Calculated properties

Q: What does r2SCAN+rVV10 give for the Pd interstitial (Pd_i) in InP?
A: The dNN(Pd–P) at q = +1 is 2.40 Å.

Task: estimate the transition-state theory on rev-vdW-DF2//r2SCAN+rVV10 result for the reaction HfCp(NMe2)3 → C11H22HfN3* + H* (by C-H scission; HfCp(NMe2)3 = (cyclopentadienyl)tris(dimethylamido)hafnium) at a full inhibitor layer of thiophene (bound by thiophene → C4H4S*; 2.7 per nm²), less one molecule per cell, on clean (110) surface of tungsten (1.48 nm² periodic slab, gas held at 10 Pa) (remark: not checked against measurements; assumes that the H is carried off; from a constrained structure, not a true saddle; its electronic state is in doubt; the true top may be higher; with estimated vibrations).
Answer: log₁₀ of the net reaction rate per surface site (s⁻¹) at 150 °C, side reactions ignored 3.2, log₁₀ of the net reaction rate per surface site (s⁻¹) at 250 °C, side reactions ignored 1.3 and log₁₀ of the net reaction rate per surface site (s⁻¹) at 350 °C, side reactions ignored 0.0

Task: estimate the ωB97M-V/SMD//B3LYP-D4 result for peracetic acid oxidation of the Ge–Ge bond of the Ge model cluster GeH2(OH)–GeH3 in water (3 additional explicit water molecules, 1 M etchant, stepwise oxidation) (remark: this method missed its lab check; the change with temperature is unreliable; B3LYP-D4 and ωB97M-V disagree, so the saddle may be misplaced; probably too high, as this functional overestimates saddles with a long O-O bond; ωB97M-V's barriers for Ge and SiGe are far above those from measured etch rates).
Answer: Gibbs free energy of activation ΔG‡ at 80 °C for the greatest climb from the reactants or any previously reached minimum 119.0 kJ mol⁻¹ and decadic logarithm of the Eyring–Polanyi rate per bond in s⁻¹ at 80 °C with etchant at 1 mol dm⁻³ -4.7

Q: What does r2SCAN+rVV10 give for the etch step (*Ge)GeH3 + H(g) → *Ge• + GeH4(g) (H• breaking the last Ge-Ge back bond; once the site has reacted with 2 H2) on Si0.5Ge0.5(100)-(2×1) with one H per dimer atom (1.22 nm² surface cell) (remark: this method missed its lab check on barriers; its electronic state is in doubt; no saddle was found; one random arrangement of the alloy; semilocal DFT tends to lower or remove radicals' barriers)?
A: The highest overall barrier between any state and a later state, with the desorption step counted is 0.24 eV.